Computed values

| formula | system | functional | remark | Dy dopant segregation energy referenced to the mid-film position, negative for favorable segregation [eV per Dy] |
|---|---|---|---|---|
| a free-standing (101) film of 6 cation layers cut from tetragonal (P42/nmc) Hf0.5Zr0.5O2 | indexed on a 3.6 × 3.6 × 5.2 Å cell, Hf and Zr in alternate planes, bare, doped with 2 Dy for Hf and 1 O vacancy per 45 Å² cell, dopants in the second cation layer | r2SCAN on r2SCAN+rVV10 geometries | the same calculation in r2SCAN+rVV10 missed its lab check; the doped film is only metastable with the dopants in the middle; includes a rearrangement of a face with the dopants in the middle | -0.507 |